1. AgLa₂Ba [P4mm, #99]: r²SCAN spectral reflectance R(λ) at 450 nm 54 %, spectral reflectance R(λ) at 550 nm 60 %, spectral reflectance R(λ) at 633 nm 62 %, spectral reflectance R(λ) at 650 nm 63 %